{"formula": "SiO2(101) (α-cristobalite, 4.9 single silanols/nm²)", "case": "band of the symmetric Mo-Cl stretch of Cl bonded to Mo (mixed with the skeletal bend at Mo bonded to two Cl, N and two O; one mode per cell) at the reacting site after the step O-MoOCl3* + NH3 → O-MoOCl2(NH2)* + HCl (earlier: MoOCl4 binds at O-H and loses Cl as HCl), in-plane cell area of 1.6 nm²", "xc": "rev-vdW-DF2", "remark": "the product may have lower forms", "mean internuclear distance r of the bonds taking part in the stretch [Å]": 2.393}